Simulation summary

Formula, Case, Theory, Remark, Result
α-cristobalite SiO2 cut along the (101) plane and hydroxylated to 4.9 Q³ Si–OH groups per nm², "etch step (*O)Si(CH3)3 + HF(g) → *OH + SiF(CH3)3(g) (HF breaking the last Si-O back bond), 1.63 nm² cell", HSE06-D3(BJ)//r²SCAN+rVV10 with a CCSD(T) cluster correction, r2SCAN+rVV10 missed its lab check on barriers; a lower path may exist, activation energy from the adsorbed state 1.57 eV; transition-state energy minus the sum of the isolated reactant energies 0.98 eV; activation energy of the reverse reaction starting from the adsorbed products 1.57 eV
otherwise bare Si(001)-(2×1) strained −1.5% in plane, "reaction BH2* → BH* + H* (decomposition of an adsorbed fragment; the group's H moves to a surface Si atom that is three or more bonds from its site, and its B atom bonds to a surface Si atom that is two bonds from its site) at the two atoms of one dimer (Si-BH2 and Si-H), 2.29 nm² cell", rev-vdW-DF2//r²SCAN+rVV10, "r2SCAN+rVV10 missed its lab check on barriers; a lower path may exist; a state with two lone dangling bonds may have a lower, spin-polarized form; the surface rearranged as it relaxed", activation barrier from the start of the path 1.70 eV; reverse barrier 1.90 eV